First-principles data

LDA gives the (100) surface of Ag2TeS (Cmc21) (6.7 Å film) an ionisation energy of 4.98 eV.
SCAN+rVV10 gives YCuO3 (010) (Pbcm) (12.1 Å thick film) an ionisation energy of 5.67 eV.